Zr5Pb3As in P6_3/mcm, tin on the arsenic site (Sn_As), 1-in-4 replacement by HSE06 => DOS within ~0.4 eV of E_F 0.408 states/eV per atom
ScAg5 in P4/mmm, gold on the silver site (Au_Ag) (next to 10 Ag), 1-in-20 replacement by HSE06 => DOS within ~0.4 eV of E_F 0.351 states/eV per atom
CoCuAl in F-43m by r2SCAN => DOS within ~0.4 eV of E_F 1.038 states/eV per atom
YZr2Ga9 in P4/mmm, titanium on the zirconium site (Ti_Zr), 1-in-4 replacement by r2SCAN+D3(BJ) => DOS within ~0.4 eV of E_F 0.372 states/eV per atom
WRuCu2Al6 in C2, iron on the copper site (Fe_Cu) (14-fold site), 1-in-6 replacement by PBEsol => DOS within ~0.4 eV of E_F 0.532 states/eV per atom
Zr6AuSn in Pm-3, neutral Sn-on-Au antisite, 32-atom cell by HSE06 => DOS within ~0.4 eV of E_F 0.684 states/eV per atom
PrRu4As12 in Im-3, iridium on the ruthenium site (Ir_Ru), 1-in-8 replacement by MS0 => DOS within ~0.4 eV of E_F 0.474 states/eV per atom, spin polarization near E_F 27.13 %, total magnetic moment per cell 4.117 μB, maximum local spin moment 2.141 μB
kotulskite (PdTe) in P63/mmc, Bi substituting for Pd, 12.5% Bi by PBEsol => DOS within ~0.4 eV of E_F 0.532 states/eV per atom